DFT results

Within r2SCAN+rVV10, rhombohedral Hf1 S2 (space group R$\bar{3}$m) (T = 300 K) is found to have a κ$_{L}$ along a of 14 W/m-K, a κ$_{L}$ along b of 14 W/m-K and a lattice thermal conductivity along the c axis of 2.0 W/m-K. monoclinic Ga2 O9 Y4 (space group P2$_{1}$/c) (T = 600 K) was studied in r2SCAN, where its κ$_{L}$ along a equals 1.8 W/m-K, its κ$_{L}$ along b equals 1.7 W/m-K and its lattice thermal conductivity along the c axis equals 1.6 W/m-K. MnMo2O8 (space group P-1) (at 600 K) was studied in r2SCAN+U+rVV10, where its κ$_{L}$ along a equals 4.3 W/m-K, its κ$_{L}$ along b equals 7.2 W/m-K and its lattice thermal conductivity along the c axis equals 2.4 W/m-K. Within r2SCAN+U, tetragonal Mn9 O16 Zn3 (space group P$\bar{4}$m2) (T = 600 K) is found to have a lattice thermal conductivity (k$_{L}$) of 7.4 W/m-K, an isotope-pure lattice thermal conductivity (LTC) of 7.4 W/m-K, a lattice thermal conductivity at a crystallite size of 100 nm of 5.2 W/m-K, a lattice thermal diffusivity α$_{L}$ of 2.1 mm²/s, a volumetric heat capacity at constant volume of 3.51 MJ/(m³ K) and a heat-capacity-weighted anharmonic linewidth (% of frequency) of 3.3. Within r2SCAN+rVV10, tetragonal As4 Be1 Cd1 Sn2 (space group I$\bar{4}$) (T = 300 K) is found to have a lattice thermal conductivity (k$_{L}$) of 12 W/m-K, an isotope-pure lattice thermal conductivity (LTC) of 13 W/m-K, a lattice thermal conductivity at a crystallite size of 100 nm of 4.8 W/m-K, a lattice thermal diffusivity α$_{L}$ of 7.9 mm²/s, a volumetric heat capacity at constant volume of 1.53 MJ/(m³ K) and a heat-capacity-weighted anharmonic linewidth (% of frequency) of 0.55. Within r2SCAN, rhombohedral K1 Li6 O6 Ta1 (space group R$\bar{3}$m) (T = 300 K) is found to have a lattice thermal conductivity (k$_{L}$) of 7.8 W/m-K, an isotope-pure lattice thermal conductivity (LTC) of 7.9 W/m-K, a lattice thermal conductivity at a crystallite size of 100 nm of 5.5 W/m-K, a lattice thermal diffusivity α$_{L}$ of 2.6 mm²/s, a volumetric heat capacity at constant volume of 3.01 MJ/(m³ K) and a heat-capacity-weighted anharmonic linewidth (% of frequency) of 1.8. monoclinic Ge2 O7 V2 (space group C2/c) (T = 300 K) was studied in r2SCAN+U, where its lattice thermal conductivity (k$_{L}$) equals 5.7 W/m-K, its isotope-pure lattice thermal conductivity (LTC) equals 5.7 W/m-K, its lattice thermal conductivity at a crystallite size of 100 nm equals 3.6 W/m-K, its lattice thermal diffusivity α$_{L}$ equals 2.5 mm²/s, its volumetric heat capacity at constant volume equals 2.33 MJ/(m³ K) and its heat-capacity-weighted anharmonic linewidth (% of frequency) equals 2.1. orthorhombic Cr1 Ge1 O5 Y1 (space group Pbam) (T = 600 K) was studied in r2SCAN+U, where its lattice thermal conductivity (k$_{L}$) equals 4.1 W/m-K, its isotope-pure lattice thermal conductivity (LTC) equals 4.1 W/m-K, its lattice thermal conductivity at a crystallite size of 100 nm equals 3.3 W/m-K, its lattice thermal diffusivity α$_{L}$ equals 1.2 mm²/s, its volumetric heat capacity at constant volume equals 3.43 MJ/(m³ K) and its heat-capacity-weighted anharmonic linewidth (% of frequency) equals 3.6. Within r2SCAN+U, Sr3Mn2O7 (space group I4/mmm) (at 600 K) is found to have a lattice thermal conductivity (k$_{L}$) of 4.2 W/m-K, an isotope-pure lattice thermal conductivity (LTC) of 4.2 W/m-K, a lattice thermal conductivity at a crystallite size of 100 nm of 3.5 W/m-K, a lattice thermal diffusivity α$_{L}$ of 1.3 mm²/s, a volumetric heat capacity at constant volume of 3.23 MJ/(m³ K) and a heat-capacity-weighted anharmonic linewidth (% of frequency) of 4.8. Mn3AlTe6 (space group Pm) (at 300 K) was studied in r2SCAN+rVV10 (remark: metallic, and in good metals electrons carry most of the heat; the lattice part leaves out scattering by electrons, so may be too high), where its κ$_{L}$ along a equals 1.3 W/m-K, its κ$_{L}$ along b equals 2.5 W/m-K and its lattice thermal conductivity along the c axis equals 0.89 W/m-K. Within r2SCAN+U, rhombohedral Ca1 Ni1 O8 Pd3 (space group R$\bar{3}$m) (T = 600 K) is found to have a lattice thermal conductivity (k$_{L}$) of 8.8 W/m-K, an isotope-pure lattice thermal conductivity (LTC) of 8.9 W/m-K, a lattice thermal conductivity at a crystallite size of 100 nm of 6.1 W/m-K, a lattice thermal diffusivity α$_{L}$ of 3.1 mm²/s, a volumetric heat capacity at constant volume of 2.84 MJ/(m³ K) and a heat-capacity-weighted anharmonic linewidth (% of frequency) of 2.1. Within r2SCAN, rhombohedral I6 K2 O18 Ti1 (space group R$\bar{3}$) (T = 300 K) is found to have a lattice thermal conductivity (k$_{L}$) of 1.4 W/m-K, an isotope-pure lattice thermal conductivity (LTC) of 1.4 W/m-K, a lattice thermal conductivity at a crystallite size of 100 nm of 1.2 W/m-K, a lattice thermal diffusivity α$_{L}$ of 0.66 mm²/s, a volumetric heat capacity at constant volume of 2.09 MJ/(m³ K) and a heat-capacity-weighted anharmonic linewidth (% of frequency) of 3.1. Within r2SCAN, 18H-SiC (T = 300 K) is found to have a lattice thermal conductivity (k$_{L}$) of 390 W/m-K, an isotope-pure lattice thermal conductivity (LTC) of 440 W/m-K, a lattice thermal conductivity at a crystallite size of 100 nm of 85 W/m-K, a lattice thermal diffusivity α$_{L}$ of 180 mm²/s, a volumetric heat capacity at constant volume of 2.14 MJ/(m³ K) and a heat-capacity-weighted anharmonic linewidth (% of frequency) of 0.13. As measured, SiC (phase not stated) has a thermal conductivity of 4.9 W/(cm K) (substrate). Within r2SCAN+rVV10, monoclinic Cu1 F4 Pd1 (space group P2$_{1}$/c) (T = 300 K) is found to have a lattice thermal conductivity (k$_{L}$) of 4.0 W/m-K, an isotope-pure lattice thermal conductivity (LTC) of 4.0 W/m-K, a lattice thermal conductivity at a crystallite size of 100 nm of 3.5 W/m-K, a lattice thermal diffusivity α$_{L}$ of 1.4 mm²/s, a volumetric heat capacity at constant volume of 2.76 MJ/(m³ K) and a heat-capacity-weighted anharmonic linewidth (% of frequency) of 3.3. rhombohedral Ba1 O8 P2 Pd1 (space group R$\bar{3}$) (T = 600 K) was studied in r2SCAN, where its lattice thermal conductivity (k$_{L}$) equals 2.5 W/m-K, its isotope-pure lattice thermal conductivity (LTC) equals 2.5 W/m-K, its lattice thermal conductivity at a crystallite size of 100 nm equals 2.1 W/m-K, its lattice thermal diffusivity α$_{L}$ equals 0.89 mm²/s, its volumetric heat capacity at constant volume equals 2.86 MJ/(m³ K) and its heat-capacity-weighted anharmonic linewidth (% of frequency) equals 4.2. Within r2SCAN+rVV10, tetragonal ordered Mg$_{0.25}$Cd$_{0.5}$Zn$_{0.25}$Te (space group I$\bar{4}$) (T = 300 K) is found to have a lattice thermal conductivity (k$_{L}$) of 4.7 W/m-K, an isotope-pure lattice thermal conductivity (LTC) of 4.8 W/m-K, a lattice thermal conductivity at a crystallite size of 100 nm of 2.0 W/m-K, a lattice thermal diffusivity α$_{L}$ of 3.8 mm²/s, a volumetric heat capacity at constant volume of 1.23 MJ/(m³ K) and a heat-capacity-weighted anharmonic linewidth (% of frequency) of 1.5.